According to DFT (r2SCAN), a (10-11) slab of Pt2Sn5 (space group R-3m) (t_film = 11.7 Å) has a work function of 4.29 eV.
According to DFT-PBEsol, a (110) thin film of ScPt2In (roughly 7 Å in thickness, outermost In sites occupied by Al) (remark: doubtful) has a work function of 4.38 eV.
According to DFT (r2SCAN), the (0001) surface of Nb3W (space group R-3m) (4.6 Å film) has a work function of 3.53 eV.
According to MS-B86bl, the (11-20) surface of Ru2PtNiAl4 (space group R-3m) (10.5 Å film) has a work function of 4.83 eV.
According to DFT-PBEsol, the (010) surface of Pt2B (space group Fddd) (6.4 Å film) has a work function of 5.47 eV.
At the DFT-PBEsol level, a (110) slab of Co2PtNi2Al5 (space group P4/mmm) (t_film = 4.0 Å) shows a work function of 4.80 eV.
At the DFT-PBEsol level, a (100) slab of Sc2Mn2CSi2 (space group I4/mmm) (t_film = 9.4 Å) shows a work function of 4.01 eV.
At the hybrid DFT (HSE06) level, the (111) surface of Sc6Al2O (space group Fm-3m) (20.2 Å film) shows a work function of 3.88 eV.
According to vdW-DF-cx, the (100) surface of PdAu4Ag3 (space group I4/mmm) (6.1 Å film) has a work function of 4.82 eV.
At the hybrid DFT (HSE06) level, a (110) slab of Zr5Se4 (space group I4/m) (t_film = 21.9 Å) shows a work function of 3.44 eV.
According to HISS, a (001) slab of EuGa (space group C2/m) (t_film = 10.5 Å) has a work function of 2.77 eV.
At the hybrid DFT (HSE06) level, a (100) slab of BaNi2Ga2 (space group I4/mmm) (t_film = 4.2 Å) shows a work function of 2.50 eV.